formula, space group, theory, remark, result
K2NaLiNb4O8, P-3m1, r2SCAN+rVV10, -, ΔH_f -2.50 eV atom⁻¹
trigonal PbO2 (0001) surface, "P-3m1, #164", r2SCAN+rVV10, -, ionization energy 8.23 eV
Fe2B7, Pbam, r²SCAN, the magnetic order is undecided, maximum local moment m_max 1.25 μB; magnetization 0.00 T; Fermi-level spin polarization magnitude 0.00 %; energy change from FM to the most stable non-FM ordering -27 meV per magnetic atom
β-Si3N4, -, derived from r2SCAN and from diffusion Monte Carlo on cohesion (with LDA's fixed nodes), -, DMC cohesive energy density 0.585 eV/Å³